Crystal & Symmetry & Case & Functional & Result & observed \\
\hline
WMo3S8 & Pmm2, orthorhombic & - & r²SCAN+D3(BJ) & density 5.624 g/cm³; mean distance to the nearest neighbour 2.400 Å; lattice constant a 3.169 Å; lattice constant b 12.36 Å; lattice constant c 5.489 Å; mean distance from the W site to its 6 nearest neighbours 2.401 Å & - \\
Be2Ge & Fm-3m & +2.25% biaxial strain in the (110) plane & PBEsol & density 3.835 g/cm³; mean distance to the nearest neighbour 2.325 Å; shortest distance from Be to its first shell of neighbours 2.325 Å; longest distance from Be to its first shell of neighbours 2.348 Å; strain normal to the (110) plane -1.027 % & - \\
ZnSnO2 & P4/nmm, tetragonal & - & rev-vdW-DF2 & density 5.250 g/cm³; mean distance to the nearest neighbour 2.141 Å; lattice constant a 3.942 Å; lattice constant c 8.796 Å; mean distance from the Zn site to its 4 nearest neighbours 2.012 Å & - \\
Ti4Al2CN & P-3m1, trigonal & - & PBEsol & density 4.251 g/cm³; mean distance to the nearest neighbour 2.264 Å; lattice constant a 3.006 Å; lattice constant c 13.55 Å; mean distance from the Ti site to its 3 nearest neighbours 2.076 Å & Ti2AlC0.5N0.5 (alloy, 211 MAX phase, P63/mmc): density = 4.2 g/cm³ \\
Cu2CdPbSe4 & P4mm, tetragonal & - & rev-vdW-DF2 & density 6.578 g/cm³; mean distance to the nearest neighbour 2.580 Å; lattice constant a 4.941 Å; lattice constant c 7.886 Å; mean distance from the Se site to its first shell of neighbours 2.579 Å & - \\
ScGaAlN3 & Cmmm & - & PBE & density 5.046 g/cm³; mean distance to the nearest neighbour 2.079 Å; lattice constant a 4.351 Å; lattice constant b 12.81 Å; lattice constant c 4.339 Å & - \\
In4Sb3P & P-43m & - & PBEsol & density 5.523 g/cm³; mean distance to the nearest neighbour 2.682 Å; lattice constant a 6.360 Å; mean distance from the In site to its 4 nearest neighbours 2.756 Å & - \\
Pb2MgBr6 & P-3m1, trigonal & - & PBE & density 5.307 g/cm³; mean distance to the nearest neighbour 2.919 Å; lattice constant a 5.322 Å; lattice constant c 11.71 Å; mean distance from the Pb site to its 8 nearest neighbours 3.221 Å & - \\
SrZrO3 & P4/mbm & - & r2SCAN & density 5.381 g/cm³; mean distance to the nearest neighbour 2.201 Å; lattice constant a 5.782 Å; lattice constant c 4.188 Å; shortest distance from Zr to another atom 2.093 Å & SrZrO3 (Pnma): density = 5.48 g/cm³ \\
NaFeO2 & C2/m & - & PBEsol & density 4.433 g/cm³; lattice constant a 5.337 Å; lattice constant b 2.945 Å; lattice constant c 5.588 Å; β of the conventional cell 109.0 °; mean distance from the Fe site to its 6 nearest neighbours 2.032 Å & NaFeO2 (phase not stated): density = 4.05 g/cm³ \\
zinc-blende BP & F-43m, cubic & +1.5% biaxial strain in the (001) plane & PBEsol & density 2.936 g/cm³; mean distance to the nearest neighbour 1.973 Å; shortest distance from B to its first shell of neighbours 1.973 Å; longest distance from B to its first shell of neighbours 1.973 Å; strain normal to the (001) plane -0.701 % & unstrained BP (cubic, F-43m): density = 2.97 g/cm³ (theoretical density) \\
HfGeSi & Fdd2, orthorhombic & - & r2SCAN & density 9.235 g/cm³; mean distance to the nearest neighbour 2.662 Å; lattice constant a 5.118 Å; lattice constant b 8.965 Å; lattice constant c 8.754 Å; mean distance from the Hf site to its 10 nearest neighbours 2.844 Å & - \\
Zn2Ta2O7 & Fd-3m, cubic & - & PBE & density 7.361 g/cm³; mean distance to the nearest neighbour 2.040 Å; lattice constant a 10.29 Å; mean distance from the Zn site to its 2 nearest neighbours 2.229 Å & - \\
TaMo2 & I4/mmm, tetragonal & - & PBEsol & density 12.93 g/cm³; mean distance to the nearest neighbour 2.727 Å; lattice constant a 3.167 Å; lattice constant c 9.549 Å; mean distance from the Mo site to its 8 nearest neighbours 2.737 Å & - \\
W2SSe3 & P3m1 & - & PBE+D3(BJ) & density 9.197 g/cm³; mean distance to the nearest neighbour 2.493 Å; lattice constant a 3.245 Å; lattice constant c 12.61 Å; mean distance from the W site to its 6 nearest neighbours 2.503 Å & - \\
CaZn3O4 & Cm & - & PBEsol & density 4.776 g/cm³; mean distance to the nearest neighbour 1.995 Å; lattice constant a 12.13 Å; lattice constant b 3.373 Å; lattice constant c 5.771 Å; β of the conventional cell 117.8 ° & - \\
ZnHfO3 & R3c & - & PBEsol & density 8.492 g/cm³; mean distance to the nearest neighbour 2.003 Å; lattice constant a 5.264 Å; lattice constant c 14.27 Å; mean distance from the Hf site to its 6 nearest neighbours 2.079 Å & - \\
SnO & Fm-3m, cubic & - & PBE & density 6.673 g/cm³; mean distance to the nearest neighbour 2.559 Å; lattice constant a 5.118 Å; mean distance from the Sn site to its 6 nearest neighbours 2.559 Å & SnO (P4/nmm): density = 6.4465 g/cm³ (273 K, specific gravity, calcined at 300 C) \\
A15 V3Ge & - & -3% biaxial strain in the (001) plane & r2SCAN & density 7.276 g/cm³; mean distance to the nearest neighbour 2.364 Å; shortest distance from Ge to its first shell of neighbours 2.589 Å; longest distance from Ge to its first shell of neighbours 2.675 Å; strain normal to the (001) plane 2.728 % & - \\
In3GaTe4 & Pm, monoclinic & - & r²SCAN+D3(BJ) & density 5.571 g/cm³; mean distance to the nearest neighbour 2.726 Å; lattice constant a 7.375 Å; lattice constant b 4.253 Å; lattice constant c 9.123 Å; β of the conventional cell 105.6 ° & - \\
TiNbRu4 & F-43m, cubic & - & LDA & density 10.26 g/cm³; mean distance to the nearest neighbour 2.637 Å; lattice constant a 7.067 Å; mean distance from the Ru site to its 6 nearest neighbours 2.499 Å & - \\
B1 LaTe & - & - & PBEsol & density 6.783 g/cm³; mean distance to the nearest neighbour 3.195 Å; lattice constant a 6.390 Å; mean distance from the La site to its 6 nearest neighbours 3.195 Å & density = 6.68 g/cm³ (cubic, theoretical density), a = 6.41 Å (rock-salt) \\
half-Heusler LiMgP & F-43m, cubic & +0.5% uniaxial strain along [110] & PBEsol & density 1.938 g/cm³; mean distance to the nearest neighbour 2.582 Å; shortest distance from P to its first shell of neighbours 2.582 Å; longest distance from P to its first shell of neighbours 2.593 Å; mean transverse strain -0.096 % & - \\
Ba2HfZrO6 & Fm-3m, cubic & -1% biaxial strain in the (001) plane & PBEsol & density 7.429 g/cm³; mean distance to the nearest neighbour 2.237 Å; shortest distance from Zr to its first shell of neighbours 2.075 Å; longest distance from Zr to its first shell of neighbours 2.109 Å; strain normal to the (001) plane 0.521 % & - \\